r2SCAN on HSE06 geometries run on zircon-type HfO4Si, (H_{i} + Si_{Hf}) complex, charge 0, spin 1/2, about C1 symmetry, nucleus: O with 1 Si at 1.61 Å and 1 Hf at 2.05 Å, 2.47 Å from the atom with the most spin (remark: this charge is never the stable one; in a test radical the isotropic part was over 25% off the all-electron value) finished: ¹⁷O Fermi contact term = -29.5 MHz, uniaxial hyperfine constant b of the oxygen-17 nucleus (A∥ = a + 2b) = -6.20 MHz
r2SCAN on HSE06 geometries run on m-HfO2, technetium incorporated on the hafnium sublattice, charge +2, spin 1/2, about C1 symmetry, nucleus: O with 1 Tc at 1.86 Å and 2 Hf at 2.23 to 2.27 Å, 1.86 Å from the atom with the most spin (remark: in a test radical the isotropic part was over 25% off the all-electron value) finished: ¹⁷O Fermi contact term = -6.47 MHz, uniaxial hyperfine constant b of the oxygen-17 nucleus (A∥ = a + 2b) = -12.8 MHz
r2SCAN on HSE06 geometries run on HfZrO4 (Pc), Y on Hf's site, polar orthorhombic phase, Hf and Zr in alternate (001) planes, charge 0, spin 1/2, about C1 symmetry, nucleus: O with 1 Hf at 2.02 Å, 1 Zr at 2.14 Å and 1 Y at 2.43 Å, 2.36 Å from the atom with the most spin (remark: a lower, rearranged state exists; the defect's images may have set the spin's place; in a test radical the isotropic part was over 25% off the all-electron value) finished: ¹⁷O Fermi contact term = -51.7 MHz, uniaxial hyperfine constant b of the oxygen-17 nucleus (A∥ = a + 2b) = -52.1 MHz
r2SCAN on HSE06 geometries run on α-quartz O2Si, (Zr_{Si} + C_{O}) complex, charge +1, spin 1/2, about C1 symmetry, nucleus: O with 2 Si at 1.60 to 1.61 Å, 3.12 Å from the atom with the most spin (remark: a lower, rearranged state exists; in a test radical the isotropic part was over 25% off the all-electron value) finished: ¹⁷O Fermi contact term = -5.40 MHz, uniaxial hyperfine constant b of the oxygen-17 nucleus (A∥ = a + 2b) = -1.24 MHz
r2SCAN on HSE06 geometries run on rutile TiO2 (P42/mnm), Co on Ti's site, charge 0, spin 1/2, about C1 symmetry, nucleus: O with 3 Ti at 1.94 to 1.96 Å, 4.05 Å from the atom with the most spin (remark: a lower, rearranged state exists; in a test radical the isotropic part was over 25% off the all-electron value) finished: ¹⁷O Fermi contact term = -0.77 MHz, uniaxial hyperfine constant b of the oxygen-17 nucleus (A∥ = a + 2b) = -0.91 MHz
r2SCAN on HSE06 geometries run on alpha-Al2O3 (R-3c, #167), (Va_{O} + La_{Al}) complex, charge -1, spin 1/2, about C1 symmetry, nucleus: O with 4 Al at 1.85 to 2.08 Å, 2.95 Å from the atom with the most spin (remark: in a test radical the isotropic part was over 25% off the all-electron value) finished: ¹⁷O Fermi contact term = -32.8 MHz, uniaxial hyperfine constant b of the oxygen-17 nucleus (A∥ = a + 2b) = -3.89 MHz
PBEsol on HSE06 geometries run on monoclinic O2Zr (P2_1/c, #14), (N_{O} + Ge_{Zr}) complex, charge 0, spin 1/2, on the O site with 3 Zr at a mean 2.09 Å, about C1 symmetry, nucleus: O with 3 Zr at 2.03 to 2.17 Å, 3.01 Å from the atom with the most spin (remark: this charge is never the stable one) finished: ¹⁷O Fermi contact term = -3.51 MHz, uniaxial hyperfine constant b of the oxygen-17 nucleus (A∥ = a + 2b) = -3.99 MHz, eQV_zz/h at the ¹⁷O nucleus = -0.69 MHz, spin density integrated over the atom's Voronoi cell = 0.026 electrons
HSE06 run on monoclinic Ga2O3, K_{Ga}, charge +1, spin 3/2, on the Ga site with 4 O at a mean 1.84 Å, about C1 symmetry, nucleus: O with 2 Ga at 1.98 to 1.99 Å and 1 K at 2.22 Å, with the most spin (remark: a lower, rearranged state exists) finished: ¹⁷O Fermi contact term = -16.7 MHz, uniaxial hyperfine constant b of the oxygen-17 nucleus (A∥ = a + 2b) = -43.8 MHz, eQV_zz/h at the ¹⁷O nucleus = -13.5 MHz, EFG asymmetry parameter η = 0.30, spin density integrated over the atom's Voronoi cell = 0.854 electrons, s-orbital spin population in the atom's PAW sphere = 0.012 electrons
DD-PBE0 on HSE06 geometries run on cubic Y2O3 (Ia-3), Al on Y's site, charge -1, spin 1/2, on the Y site with 6 O at a mean 2.28 Å, about C1 symmetry, nucleus: O with 4 Y at 2.21 to 2.37 Å, 2.37 Å from the atom with the most spin finished: ¹⁷O Fermi contact term = -16.4 MHz, uniaxial hyperfine constant b of the oxygen-17 nucleus (A∥ = a + 2b) = -2.86 MHz, eQV_zz/h at the ¹⁷O nucleus = -0.85 MHz, spin density integrated over the atom's Voronoi cell = 0.057 electrons
PBEsol on HSE06 geometries run on MgO (Fm-3m), N on O's site next to a vacancy of Mg, charge +1, spin 1, about Cs symmetry, nucleus: O with 6 Mg at 2.09 to 2.18 Å, 2.81 Å from the atom with the most spin, mean of 2 alike finished: ¹⁷O Fermi contact term = -0.97 MHz, uniaxial hyperfine constant b of the oxygen-17 nucleus (A∥ = a + 2b) = -1.99 MHz, eQV_zz/h at the ¹⁷O nucleus = 0.55 MHz, spin density integrated over the atom's Voronoi cell = 0.022 electrons
DD-PBE0 on HSE06 geometries run on wurtzite OZn (P6_3mc, #186), (Na_{Zn} + Na_{Zn}) complex, charge -1, spin 1/2, about Cs symmetry, nucleus: O with 3 Zn at 1.92 to 1.93 Å and 1 Na at 2.19 Å, 3.3 Å from the atom with the most spin finished: ¹⁷O Fermi contact term = -3.25 MHz, uniaxial hyperfine constant b of the oxygen-17 nucleus (A∥ = a + 2b) = -4.86 MHz, eQV_zz/h at the ¹⁷O nucleus = 3.55 MHz, spin density integrated over the atom's Voronoi cell = 0.027 electrons
PBEsol on HSE06 geometries run on antiferrodistortive O3SrTi, (H_{i} + Mg_{Ti}) complex, charge 0, spin 1/2, about C1 symmetry, nucleus: O with 1 Ti at 2.02 Å, 1 Mg at 2.05 Å and 3 Sr at 2.77 to 2.81 Å, with the most spin (remark: this charge is never the stable one; some of the distortion may be the host's own) finished: ¹⁷O Fermi contact term = -15.9 MHz, uniaxial hyperfine constant b of the oxygen-17 nucleus (A∥ = a + 2b) = -65.0 MHz, eQV_zz/h at the ¹⁷O nucleus = -7.30 MHz, spin density integrated over the atom's Voronoi cell = 0.448 electrons
HSE06 run on hexagonal La2O3 (P-3m1, #164), Zr_{La}, charge 0, spin 1/2, about Cs symmetry, nucleus: O with 1 Zr at 2.15 Å and 3 La at 2.32 to 2.37 Å, 2.15 Å from the atom with the most spin (remark: this charge is never the stable one) finished: ¹⁷O Fermi contact term = -6.45 MHz, uniaxial hyperfine constant b of the oxygen-17 nucleus (A∥ = a + 2b) = -6.03 MHz, spin density integrated over the atom's Voronoi cell = 0.072 electrons, s-orbital spin population in the atom's PAW sphere = 0.001 electrons, N_p↑ − N_p↓ in the atom's PAW sphere = 0.025 electrons